Computed values

hydroxylated monoclinic HfO2(-111), with 2.3 terminal OH and 2.3 bridging OH per nm², reaction O-H* + Cu(hfac)(vtms) → O-Cu(vtms)* + Hhfac (first ligand exchange; vtms = vinyltrimethylsilane), 1.31 nm² cell
functional: r²SCAN+rVV10
Cu-O bond length of the newly formed bond in the product: 1.76 angstrom